Simulation summary

According to DFT (r2SCAN), a defect pair of substitutional Ga on the Si site and interstitial O (Ga_{Si}–O_{i}) in zinc blende Si0.5Ge0.5 (an ordered alloy, charge -1, Cs symmetry, atom: the defect's O, with 1 Si and 1 Ge as neighbours) has an Einstein frequency along the stiffest axis (all other atoms fixed) of 893 cm⁻¹, an Einstein wavenumber along the intermediate principal axis (all other atoms fixed) of 337 cm⁻¹ and an Einstein-oscillator wavenumber ν̃_E for one atom vibrating along its axis of smallest force constant in an otherwise rigid lattice of 143 cm⁻¹. According to r²SCAN+rVV10 on rescaled rev-vdW-DF2 geometries, N in-diffusion at the ferromagnetic Ni(111) surface (4.2 at./nm² of adsorbed N (2 per simulation cell), weakest-bound atom migrating from the shallower (≤ 2.15 Å) to the deeper (2.15–4.3 Å) subsurface region, most stable site in each, others as surface spectators) (remark: not checked against measurements; not the effective barrier, as the route passes a lower minimum that would trap the atom) has an ETS − EIS without zero-point energy of 2.03 eV. According to DFT (r2SCAN), interstitial hydrogen in amorphous aluminum tin zinc oxide (Al:Sn:Zn = 1:2:4) (defect charge -1, H bridging Sn and Zn at 1.80 and 2.07 Å respectively, H to nearest O 2.31 Å) (remark: a learned potential made the glass; this method's wavenumbers just missed their lab check) has an ω_max of H (harmonic) of 1666 cm⁻¹ and a Bader charge of H of -0.47 e. At the harmonic transition-state theory on RPBE//rev-vdW-DF2 level, the reaction Ti(CH3)Cl3* → TiCl3* + CH3* on Al-terminated Al3Ti(110) precovered with 7.1 CH3 per nm² (1.4 nm² cell) (remark: an adsorbed state may be short-lived; the layer has a lower arrangement that the search missed; the saddle has no imaginary mode on a rigid slab; the program warned about an electronic state; the search may have missed a lower arrangement of the layer; the layer is metastable; a lower path may have been missed; may be too fast, as any rise to the separated fragments isn't counted; the reactant is unbound in this method, so this means little) shows a log10 k_fwd (s⁻¹) at 200 °C of -10.1, a log10 k_fwd (s⁻¹) at 300 °C of -6.2 and a log10 k_fwd (s⁻¹) at 400 °C of -3.5. According to CCSD(T) with measured sublimation enthalpies and rev-vdW-DF2's formation energy of the solid, the reaction of 3 MoI4, 13 SiCl4 and 8 H2, all gaseous, to give solid Mo3Si plus 12 SiCl3I and 16 HCl in the gas phase has a reaction enthalpy at 298 K of 4.08 eV. According to PBE0-D3(BJ)//ωB97X-D3(BJ), the gas-phase protolysis Ti(CH3)Cl3 + (CH3)3CNH2 → Ti((CH3)3CNH)Cl3 + CH4 (remark: the same calculation in ωB97M-V missed its lab check on activation energies) has an enthalpy of the singlet transition state relative to the separated reactants at 298 K of 50.3 kJ mol⁻¹. According to RPBE ΔSCF on r²SCAN+rVV10 geometries, a C atom (in C6H5CoO; bonded to H, 2 C and Co; one of 5 alike) of the adsorbed product of the step CoCp(CO)2 → Co(C5H5)(CO)* + CO* on pristine Pt(111) (coverage = 0.94/nm2) (remark: its lab check passed, but had no case like this; not fully relaxed in its magnetic state; the product may have lower forms) has an EB(C 1s) (EF = 0, calibrated to one experimental line) of 284.08 eV. At the r²SCAN on r²SCAN+rVV10 geometries level, the reaction Si-C + H2S → Si-SH + H-C of one molecule with one Si-C bond in hydrogenated amorphous silicon carbide (a-SiC:H, 42 at.% H, Si40C44H60 cell) (bond length 1.89 Å, site chosen for a low product, attacked atom Si (4 C), leaving atom C (1 H, 3 Si, at 84°, 113° and 116° to the bond)) (remark: not checked against measurements; the glass is a bond-switching model) shows a pre-reaction complex (PRC) formation energy from the free gas molecule and the empty glass host of 0.52 eV. According to DFT (PBEsol), lithium and silicon co-doped zinc blende GaN, 2.08 at.% Li and 4.17 at.% Si on the cation sublattice (fully relaxed Ga45Si2LiN48 supercell, one special quasi-random structure) (remark: not checked against measurements) has an energy difference from the wurtzite phase, E − E_wurtzite of 19.5 meV per formula unit. At the transition-state theory on r²SCAN+rVV10 level, the reaction Zn-O + H2O → Zn-OH + H-O of one molecule with one Zn-O bond in amorphous ZnSnO3 (at one 1.98 Å bond picked for a low product, with the attacked Zn bonded to 5 O, and the leaving O to 2 Zn and 2 Sn at angles of 94°, 102° and 108° to the bond) (remark: not checked against measurements; a learned potential made the glass; other bonds change too; may be several orders of magnitude too high; the search is unsure in glasses with a metal; includes the molecule's move from another atom, where it may react more easily; the attacked bond doesn't fully break; no tunnelling or back reaction) shows a log10 of the rate constant in s⁻¹ from the pre-reaction complex at 25 °C of -12.0. According to DD-PBE0 on HSE06 geometries, a defect pair of substitutional N on the O site and substitutional Si on the La site (N_{O}–Si_{La}) in hexagonal La2O3 (space group P-3m1) (charge +3, spin 1/2, on the O site with 4 La at a mean 2.39 Å, about C1 symmetry, nucleus: O with 1 Si at 1.64 Å and 3 La at 2.43 to 2.59 Å, 2.75 Å from the atom with the most spin) has an a_iso(¹⁷O) of -4.07 MHz, a ¹⁷O anisotropic HFCC A_aniso (A∥ = A_iso + 2A_aniso) of -2.80 MHz, an e²qQ/h for ¹⁷O of -2.23 MHz and a site spin magnetisation (Voronoi-cell integration) of 0.015 electrons. According to transition-state theory with Eckart tunneling on r²SCAN-D4//ωB97X-D3(BJ), CuCl + GeH4 → CuH + GeH3Cl (gas-phase ligand exchange) (remark: not checked against measurements) has a log10 of the high-pressure-limit rate constant (cm³ molecule⁻¹ s⁻¹) at 100 °C of -15.6, a log10 of the high-pressure-limit rate constant (cm³ molecule⁻¹ s⁻¹) at 200 °C of -14.2, a log10 of the high-pressure-limit rate constant (cm³ molecule⁻¹ s⁻¹) at 300 °C of -13.3 and a log10 of the high-pressure-limit rate constant (cm³ molecule⁻¹ s⁻¹) at 400 °C of -12.6. At the DD-PBE0 on HSE06 geometries level, a defect pair of substitutional Ge on the Y site and substitutional N on the O site (Ge_{Y}–N_{O}) in cubic Y2O3 (space group Ia-3) (charge +1, spin 1/2, on the Y site with 6 O at a mean 2.28 Å, about C1 symmetry, nucleus: N with 1 Ge at 1.86 Å and 3 Y at 2.54 to 2.64 Å, part of the defect and with the most spin) (remark: the sign means little, as η is near 1) shows a quadrupolar coupling constant CQ for nitrogen-14 of -4.96 MHz. At the transition-state theory on r²SCAN+rVV10 level, In_1 on Au(111) (remark: this method missed its lab check on barriers; only a scale, as the barrier is under 3 kT) shows a hopping rate per path in the easiest direction at 25 °C of 9.8e+10 s⁻¹, a hopping rate per path in the easiest direction at 100 °C of 1.6e+11 s⁻¹, a hopping rate per path in the easiest direction at 250 °C of 2.7e+11 s⁻¹ and a hopping rate per path in the easiest direction at 400 °C of 3.7e+11 s⁻¹. At the DFT (r2SCAN) level, the V_N–I complex in HfN (hafnium nitride) (space group Fm-3m) (iodine with 6 Hf and 12 N in its coordination shell) shows an I vibrational energy ħω (lowest of three modes, frozen host lattice) of 29 meV, an energy quantum of the second-highest of the three localised iodine vibrations with the host held fixed of 29 meV and a highest of the three localised-mode energies of iodine (frozen host) of 29 meV. According to DD-r²SCAN, Ag on Ti's site in tetragonal SrTiO3 (space group I4/mcm) (net spin 0 μB at charge +1 and 1 μB at charge 0) (remark: the same atoms are lower as another defect; one charge is never the lowest (negative U); the carrier changes its orbital on the way; depends on the cell's size; may include a distortion of the host itself; from an extrapolated curve; such barriers missed their lab check, and real ones can be far lower) has a classical electron capture barrier at charge +1 from the configuration coordinate diagram of 0.50 eV. At the r²SCAN with semicore states level, an In atom (bonded to 5 O at 2.08 to 2.18 Å) in amorphous indium zinc oxide with an atomic In:Zn ratio of 1:5 (sample 6, generated by quenching, no defect introduced) (remark: such values missed their lab check, which had only other elements; a learned potential made the glass) shows a C_Q (e²qQ/h) of ¹¹⁵In of 140 MHz. At the DFT (r2SCAN) level, CdTe (cadmium telluride) (space group F-43m) (compressive loading in the [110] direction, uniaxial stress state) (remark: past the first instability in r2SCAN) shows a true compressive stress at 12% compression of 6.01 GPa, a true compressive stress at 14% compression of 7.41 GPa, a true compressive stress at 16% compression of 9.04 GPa, a true compressive stress at 18% compression of 10.7 GPa, a true compressive stress at 20% compression of 12.7 GPa and a true compressive stress at 22% compression of 14.2 GPa. At the RPBE on r²SCAN geometries level, the recoil ejection of HF from the surface of reconstructed amorphous SiO2 with free OH after addition of HF at 5.5 per nm² (outward-normal kick to the whole HF, not covalently bound, F 2.78 Å below the topmost atom, 1.45 nm² surface cell at 0 K) (remark: not checked against measurements; a learned potential made the glass) shows an energy to remove a neutral HF fragment to infinity without any relaxation of 0.21 eV. According to DFT (PBEsol), the band of the antisymmetric Ga-N stretch of N bonded to three Ga and Mo (the 3rd highest in wavenumber of 3 such; one mode per cell) at the reacting site after the step MoO2Cl2 → MoO2Cl* + Cl* on bare (10-10) surface of GaN (in-plane cell area of 1.0 nm²) (remark: the product may have lower forms) has an average length of the stretching bonds of 2.024 Å. At the DFT (r2SCAN) level, (100) cleavage with H occupying interstitial sites on the fracture plane in Mo (space group Im-3m) (Γ_H = 2.52 nm⁻² (1 per 4 primitive 2D cells), cell charge q = 0, cleavage between atomic planes spaced by 1.58 Å, pre-cleavage state with H in the host) (remark: r2SCAN probably overstates the clean faces' magnetism; estimated from the stress that remains) shows an expansion perpendicular to the sheet of 0.02 Å. At the DFT (r2SCAN) level, GaN with 33.3% cation-site Lu doping in the layered-hexagonal (h-BN-type) phase, layers held planar (on a wurtzite-phase (0001) template at +3% epitaxial strain, single quasirandom Ga32Lu16N48 supercell) (remark: not checked against measurements) shows a unit-cell edge length a of 3.466 Å and a c-axis lattice constant of 4.802 Å. At the r²SCAN+rVV10 level, the etch step HCl(g) → Cl (on 1 In) + H (on 1 As) (HCl splitting its H-Cl bond, starting over In and As) on bare InAs(110) (1.57 nm² cell) shows a scissile Cl–H bond length in the transition structure of 1.48 Å. At the DFT (r2SCAN) level, a regular Si–O bond near the m-HfO2(001)/a-SiO2 interface (0.6 Å into the amorphous SiO2 from interface 1, total charge 0, reaction: Si-O + HCl → Si-Cl + H-O) (remark: one path at one site in one model; the bonds that change differ from those named; an end point may not be fully relaxed; not checked against measurements) shows a forward activation energy of 2.05 eV, a reverse energy barrier of 0.69 eV and a ΔE = E_final − E_initial of 1.36 eV.